cubic diamond (carbon), Be–Al defect pair (Be_C–Al_C), charge +1, spin 1, about C3v symmetry, nucleus: C with 4 C at 1.52 to 1.55 Å, 1.52 Å from the atom with the most spin, mean of 6 alike by r2SCAN on HSE06 geometries (remark: in a test radical the isotropic part was over 25% off the all-electron value) → isotropic ¹³C hyperfine coupling constant -2.04 MHz, dipolar part of the ¹³C hyperfine interaction, (A∥ − A_iso)/2 1.81 MHz
4H-SiC (P63mc), Be on Si's site, 4H polytype, charge 0, spin 1, on the hexagonal site of Si, about Cs symmetry, nucleus: C with 4 Si at 1.88 to 1.90 Å, 3.01 Å from the atom with the most spin, mean of 2 alike by DD-PBE0 on HSE06 geometries → isotropic ¹³C hyperfine coupling constant 4.12 MHz, dipolar part of the ¹³C hyperfine interaction, (A∥ − A_iso)/2 2.58 MHz, atomic spin population (Voronoi partitioning) 0.049 electrons